interface between two C11b MoSi2(110) slabs with an interlayer of 7.1 F atoms per nm², listed from the bottom up, close-packed rows parallel / r²SCAN (remark: an idealized interface; a lower structure may exist) / net Bader charge per unit area of the F: -5.7 e/nm²
bcc W(110)–fcc Cu(111) heterointerface (interfacial F, Γ = 7 atoms/nm²), listed from the bottom up, matched at 14:18 surface cells, strained by up to 1.3%, each crystal's close-packed rows turned from the last one's by 6° / r²SCAN (remark: an idealized interface; a lower structure may exist) / net Bader charge per unit area of the F: -5.0 e/nm²